{"compound": "amorphous oxide with a metal composition of In:Ga:Zn = 2:3:1", "system": "Zn atom (neighbours O at 1.97, 2.01, 2.02 and 2.24 Å; nearest metal Ga at 2.97 Å; 2.05 Å from the defect) at an O vacancy holding one H (charge 0; as H on metal; the missing O was bonded to 1 In, 2 Ga and 1 Zn; nearest metals Ga at 1.9 Å, Zn at 2.1 Å, Ga at 2.5 Å, In at 2.7 Å and Ga at 3.3 Å)", "method": "LAK on r2SCAN geometries", "remark": "not checked against measurements; a learned potential made the glass; it may ionize in a larger cell; the isotropic part lacks core polarization; this form is never the stable one in HSE06", "isotropic ⁶⁷Zn hyperfine coupling [MHz]": 151, "principal ⁶⁷Zn hyperfine value (smallest in size) [MHz]": 145, "principal ⁶⁷Zn hyperfine value (middle in size) [MHz]": 147, "principal ⁶⁷Zn hyperfine value (largest in size) [MHz]": 161}
{"compound": "amorphous form of InGaZnO4", "system": "metal with the most spin at an O vacancy holding one H (charge 0; with one electron trapped on metals)", "method": "r2SCAN meta-GGA", "remark": "not checked against measurements; a learned potential made the glass; the isotropic part lacks core polarization; such forms are almost never the stable ones; some sites may ionize in a larger cell; some sites have a separate and much higher structure than the next lower charge's", "isotropic ⁶⁷Zn hyperfine coupling (mean over 4 sites where that is Zn) [MHz]": 313, "isotropic ⁶⁷Zn hyperfine coupling (lowest of 4 sites where that is Zn) [MHz]": 130, "isotropic ⁶⁷Zn hyperfine coupling (highest of 4 sites where that is Zn) [MHz]": 391, "scatter (1σ) of the isotropic ⁶⁷Zn hyperfine coupling (over 4 sites where that is Zn) [MHz]": 124}